According to r2SCAN, TiPd9Zn2 [P4/mmm] has a reflectivity (450 nm) of 58 %, a reflectivity (550 nm) of 69 %, a reflectivity (633 nm) of 68 % and a reflectivity (650 nm) of 67 %.

According to r2SCAN, Co2NiIr3 [Cmmm] has a net magnetic moment μ of 0.14 μB/atom.

According to r2SCAN+U+rVV10, triclinic NaCaFe2Cl8 [P-1, no. 2] has a mh at 2° to [001] of 14 m₀ and a mh* (5° from b) of 47 m₀.

According to r2SCAN+U, NiAl2O4 [P4122] has a Ni 3d PDOS per atom integrated over occupied states of 8.2, a mean energy of the filled nickel 3d states measured from the valence band edge of -2.29 eV, an Al 3p PDOS per atom integrated over occupied states of 0.7, a mean energy of the filled aluminum 3p states measured from the valence band edge of -4.64 eV, an O 2p PDOS per atom integrated over occupied states of 5.2 and a mean energy of the filled oxygen 2p states measured from the valence band edge of -3.39 eV.